First-principles data

In4Al2P3SbAs2 (space group R3) was studied in hybrid DFT (HSE06) (remark: doubtful: it includes the strain energy of another functional's geometry), where its energy of mixing from In4Al2P3As3 and In4Al2P3Sb3 in the R3 structure equals 6.951 meV/atom. In4Al2P3Sb2As (space group R3) was studied in DFT-PBEsol, where its energy of mixing from In4Al2P3As3 and In4Al2P3Sb3 in the R3 structure equals 5.856 meV/atom.